Computed values

hybrid DFT (HSE06) run on RbNaMg2Bi2 in P4mm finished: calculated band gap = 0.65 eV
r2SCAN0 run on V2Ti2O7 in C2/m, Fe substituting for Ti, 1 in 6 (remark: doubtful: the run may have ended in a false, metastable or unconverged electronic or spin state) finished: calculated largest energy gap near the Fermi level = 1.445 eV, calculated E_LUMO − E_HOMO = 1.445 eV, total spin moment per cell = 14 μ_B, largest on-site spin moment = 3.181 μ_B